Calculated properties

Q: What does PBEsol give for ClH2Y (P6/mmm)?
A: The C44 is 3.13 GPa and the ν (Hill average) is 0.327.

Task: estimate the PBEsol result for AlFeMnMo (F-43m).
Answer: C44 129.3 GPa, ν (Hill average) 0.282, polycrystalline longitudinal elastic wave velocity vl 7.269 km/s, polycrystalline transverse sound velocity 4.007 km/s and Debye temperature from elastic constants 577.2 K